- SiClI₃ adsorbed on the Si-terminated C54 TiSi₂(111) surface: detailed balance with unit sticking on r2SCAN+rVV10//rev-vdW-DF2 (remark: the same calculation in rev-vdW-DF2 missed its lab check on binding energies) log10 of the desorption rate constant in s⁻¹ (200 °C) 10.7, log10 of the desorption rate constant in s⁻¹ (300 °C) 11.7, log10 of the desorption rate constant in s⁻¹ (400 °C) 12.5
- Al(N(CH3)2)3 adsorbed on Al-terminated γ-TiAl(110): detailed balance with unit sticking on RPBE//rev-vdW-DF2 (remark: the same calculation in rev-vdW-DF2 missed its lab check on binding energies) log10 of the desorption rate constant in s⁻¹ (200 °C) 9.5, log10 of the desorption rate constant in s⁻¹ (300 °C) 11.3, log10 of the desorption rate constant in s⁻¹ (400 °C) 12.5
- cyclo[CH(SiCl₃)CHCHCHCH]/NbSi₂(10-12) adsorption system (Si-terminated surface): detailed balance with unit sticking on r2SCAN+rVV10//rev-vdW-DF2 (remark: the same calculation in rev-vdW-DF2 missed its lab check on binding energies) log10 of the desorption rate constant in s⁻¹ (200 °C) 3.1, log10 of the desorption rate constant in s⁻¹ (300 °C) 5.9, log10 of the desorption rate constant in s⁻¹ (400 °C) 7.8
- HN(CH3)2 adsorbed on Si-terminated PtSi(011) (axes b < a < c): detailed balance with unit sticking on RPBE//rev-vdW-DF2 (remark: the same calculation in rev-vdW-DF2 missed its lab check on binding energies) log10 of the desorption rate constant in s⁻¹ (200 °C) 8.8, log10 of the desorption rate constant in s⁻¹ (300 °C) 10.2, log10 of the desorption rate constant in s⁻¹ (400 °C) 11.2
- Al(C2H5)2Cp adsorbed on Al/Co-terminated CoAl(110): detailed balance with unit sticking on optB88-vdW//rev-vdW-DF2 (remark: the same calculation in rev-vdW-DF2 missed its lab check on binding energies) log10 of the desorption rate constant in s⁻¹ (200 °C) -8.9, log10 of the desorption rate constant in s⁻¹ (300 °C) -3.7, log10 of the desorption rate constant in s⁻¹ (400 °C) -0.1
- CH3F adsorbed on Ir(211): detailed balance with unit sticking on optB88-vdW//rev-vdW-DF2 (remark: the same calculation in rev-vdW-DF2 missed its lab check on binding energies) log10 of the desorption rate constant in s⁻¹ (200 °C) 11.0, log10 of the desorption rate constant in s⁻¹ (300 °C) 11.5, log10 of the desorption rate constant in s⁻¹ (400 °C) 11.8
- AlH(CH3)Cl adsorbed on Al/Sc-terminated Al3Sc(111): detailed balance with unit sticking on r2SCAN+rVV10//rev-vdW-DF2 (remark: the same calculation in rev-vdW-DF2 missed its lab check on binding energies; some starts fell apart, so it may be short-lived) log10 of the desorption rate constant in s⁻¹ (200 °C) -2.0, log10 of the desorption rate constant in s⁻¹ (300 °C) 1.3, log10 of the desorption rate constant in s⁻¹ (400 °C) 3.6
- CH₃CCH adsorbate on the Al/Rh-terminated RhAl(110) facet: detailed balance with unit sticking on optB88-vdW//rev-vdW-DF2 (remark: the same calculation in rev-vdW-DF2 missed its lab check on binding energies) log10 of the desorption rate constant in s⁻¹ (200 °C) -5.4, log10 of the desorption rate constant in s⁻¹ (300 °C) -1.4, log10 of the desorption rate constant in s⁻¹ (400 °C) 1.3
- CH₃CH(CH₃)NCHCH₃ adsorbate on the Al/Ni-terminated NiAl(110) facet: detailed balance with unit sticking on rev-vdW-DF2 (remark: this method missed its lab check on binding energies) log10 of the desorption rate constant in s⁻¹ (200 °C) 7.5, log10 of the desorption rate constant in s⁻¹ (300 °C) 9.2, log10 of the desorption rate constant in s⁻¹ (400 °C) 10.3
- cyclic C(CHCH₂)CHCHCHCHCH adsorbed on the Ru(10-15) surface: detailed balance with unit sticking on r2SCAN+rVV10//rev-vdW-DF2 (remark: the same calculation in rev-vdW-DF2 missed its lab check on binding energies) log10 of the desorption rate constant in s⁻¹ (200 °C) -27.9, log10 of the desorption rate constant in s⁻¹ (300 °C) -19.7, log10 of the desorption rate constant in s⁻¹ (400 °C) -13.9
- surface-bound TaI₅ on silicon-terminated TaSi₂(10-12): detailed balance with unit sticking on RPBE//rev-vdW-DF2 (remark: the same calculation in rev-vdW-DF2 missed its lab check on binding energies; some starts fell apart, so it may be short-lived) log10 of the desorption rate constant in s⁻¹ (200 °C) 10.4, log10 of the desorption rate constant in s⁻¹ (300 °C) 11.7, log10 of the desorption rate constant in s⁻¹ (400 °C) 12.6
- CH₃CHCHC(CH₃)O adsorbate on the Al/Ir-terminated IrAl(110) facet: detailed balance with unit sticking on r2SCAN+rVV10//rev-vdW-DF2 (remark: the same calculation in rev-vdW-DF2 missed its lab check on binding energies) log10 of the desorption rate constant in s⁻¹ (200 °C) -2.9, log10 of the desorption rate constant in s⁻¹ (300 °C) 1.0, log10 of the desorption rate constant in s⁻¹ (400 °C) 3.7
- tmeda adsorbed on Co(0001), tmeda: tetramethylethylenediamine: detailed balance with unit sticking on optB88-vdW//rev-vdW-DF2 (remark: the same calculation in rev-vdW-DF2 missed its lab check on binding energies) log10 of the desorption rate constant in s⁻¹ (200 °C) 3.0, log10 of the desorption rate constant in s⁻¹ (300 °C) 5.7, log10 of the desorption rate constant in s⁻¹ (400 °C) 7.7
- MoOI4 adsorbed on Mo/Si-terminated tetragonal MoSi2(110): detailed balance with unit sticking on optB88-vdW//rev-vdW-DF2 (remark: the same calculation in rev-vdW-DF2 missed its lab check on binding energies) log10 of the desorption rate constant in s⁻¹ (200 °C) -48.2, log10 of the desorption rate constant in s⁻¹ (300 °C) -36.5, log10 of the desorption rate constant in s⁻¹ (400 °C) -28.3
- Hf(CH3)2Cp2 adsorbed on Hf/N-terminated HfN(100): detailed balance with unit sticking on rev-vdW-DF2 (remark: this method missed its lab check on binding energies; the program warned about an electronic state) log10 of the desorption rate constant in s⁻¹ (200 °C) 6.6, log10 of the desorption rate constant in s⁻¹ (300 °C) 8.5, log10 of the desorption rate constant in s⁻¹ (400 °C) 9.7
- SiCl2 adsorbed on Cu(111): detailed balance with unit sticking on RPBE//rev-vdW-DF2 (remark: the same calculation in rev-vdW-DF2 missed its lab check on binding energies) log10 of the desorption rate constant in s⁻¹ (200 °C) 4.5, log10 of the desorption rate constant in s⁻¹ (300 °C) 6.5, log10 of the desorption rate constant in s⁻¹ (400 °C) 7.9
- surface-bound SiF₃N(CH₃)₂ on silicon-terminated Mo₃Si(110): detailed balance with unit sticking on optB88-vdW//rev-vdW-DF2 (remark: the same calculation in rev-vdW-DF2 missed its lab check on binding energies) log10 of the desorption rate constant in s⁻¹ (200 °C) 10.7, log10 of the desorption rate constant in s⁻¹ (300 °C) 11.8, log10 of the desorption rate constant in s⁻¹ (400 °C) 12.5
- adsorbed SiH₃N(C(CH₃)(NCH₃))(CH₃) on the Si-terminated CoSi₂(111) surface: detailed balance with unit sticking on r2SCAN+rVV10//rev-vdW-DF2 (remark: the same calculation in rev-vdW-DF2 missed its lab check on binding energies) log10 of the desorption rate constant in s⁻¹ (200 °C) 6.7, log10 of the desorption rate constant in s⁻¹ (300 °C) 8.8, log10 of the desorption rate constant in s⁻¹ (400 °C) 10.3
- Al(Me-amd)(C2H5)2 adsorbed on Al-terminated RuAl(100), Me-amd: N,N'-dimethylacetamidinate: detailed balance with unit sticking on r2SCAN+rVV10//rev-vdW-DF2 (remark: the same calculation in rev-vdW-DF2 missed its lab check on binding energies) log10 of the desorption rate constant in s⁻¹ (200 °C) 0.4, log10 of the desorption rate constant in s⁻¹ (300 °C) 4.2, log10 of the desorption rate constant in s⁻¹ (400 °C) 6.8
- CH2CHCHO adsorbed on Rh(111): detailed balance with unit sticking on rev-vdW-DF2 (remark: this method missed its lab check on binding energies) log10 of the desorption rate constant in s⁻¹ (200 °C) -3.4, log10 of the desorption rate constant in s⁻¹ (300 °C) 0.5, log10 of the desorption rate constant in s⁻¹ (400 °C) 3.1
- CH₃CH₂NHCH₃ adsorbate on the Ni/Si-terminated NiSi(111) facet: detailed balance with unit sticking on optB88-vdW//rev-vdW-DF2 (remark: the same calculation in rev-vdW-DF2 missed its lab check on binding energies) log10 of the desorption rate constant in s⁻¹ (200 °C) 1.3, log10 of the desorption rate constant in s⁻¹ (300 °C) 4.1, log10 of the desorption rate constant in s⁻¹ (400 °C) 5.9
- SiH3N(C(CH3)(NCH3))(CH3) adsorbed on Si-terminated IrSi(011) (axes b < a < c): detailed balance with unit sticking on rev-vdW-DF2 (remark: this method missed its lab check on binding energies; some starts fell apart, so it may be short-lived) log10 of the desorption rate constant in s⁻¹ (200 °C) 0.9, log10 of the desorption rate constant in s⁻¹ (300 °C) 4.0, log10 of the desorption rate constant in s⁻¹ (400 °C) 6.1
- Al(CH3CH(CH2)CH3)2(CH3) adsorbed on Al-terminated Al3Ti(110): detailed balance with unit sticking on r2SCAN+rVV10//rev-vdW-DF2 (remark: the same calculation in rev-vdW-DF2 missed its lab check on binding energies; some starts fell apart, so it may be short-lived) log10 of the desorption rate constant in s⁻¹ (200 °C) 8.2, log10 of the desorption rate constant in s⁻¹ (300 °C) 10.1, log10 of the desorption rate constant in s⁻¹ (400 °C) 11.4
- ZrBr3 adsorbed on Si-terminated ZrSi2(021) (axes c < a < b): detailed balance with unit sticking on rev-vdW-DF2 (remark: this method missed its lab check on binding energies) log10 of the desorption rate constant in s⁻¹ (200 °C) -19.8, log10 of the desorption rate constant in s⁻¹ (300 °C) -13.2, log10 of the desorption rate constant in s⁻¹ (400 °C) -8.6